{"formula": "a-InGaO (In:Ga = 1:5)", "case": "O atom (neighbours Ga at 1.83 Å (which has 4 O), Ga at 1.85 Å (4 O), Ga at 1.98 Å (5 O)), quenched structure 1, no defects", "xc": "LAK ΔSCF on r2SCAN geometries", "remark": "not checked against measurements; a learned potential made the glass", "O 1s XPS binding energy shift vs. the mean over O atoms in the defect-free film [eV]": 0.77}
{"formula": "clean ruthenium (0001) surface", "case": "(cyclopentadienyl)tris(dimethylamido)hafnium adsorbed on a full inhibitor layer of isopropanol (bound by iPrOH → C3H7O* + ½ H2; 3.8 per nm²), surface cell area 1.57 nm², p = 10 Pa", "xc": "transition-state theory on r2SCAN+rVV10", "remark": "not checked against measurements; with estimated vibrations", "log10(equilibrium coverage) of the molecularly adsorbed species at 250 °C, as a fraction of sites and with reactions neglected": -9.7}
{"formula": "amorphous InGaZnO4", "case": "O atom (bonded to 1 Ga and 3 Zn; 2.94 Å from the defect) at an O vacancy holding one H (charge -1; as H on metal; the missing O was bonded to 1 In, 1 Ga and 1 Zn; nearest metals In at 1.6 Å, Ga at 1.7 Å, Zn at 2.5 Å, Zn at 2.7 Å and Ga at 3.7 Å)", "xc": "HSE06 on r2SCAN geometries", "remark": "such values missed their lab check; a learned potential made the glass; metals trap two of the electrons, and in HSE06 such forms are almost never as stable as charge +1", "¹⁷O quadrupolar coupling constant C_Q [MHz]": -2.28}
{"formula": "gaseous RuO2Br", "case": "name: bromodioxoruthenium", "xc": "ωB97M-V without VV10//ωB97X-D3(BJ)", "remark": "not checked against measurements", "isotropic static electronic polarizability [Å³]": 9.66}